MnCuGa(101̄0) slab (P6₃/mmc, No. 194), 10.6 Å film / DFT-r2SCAN / avg. NN distance rNN: 2.501 angstrom / z_max − z_min of the slab's atomic positions: 9.702 angstrom / separation of the closest pair of atoms: 2.380 angstrom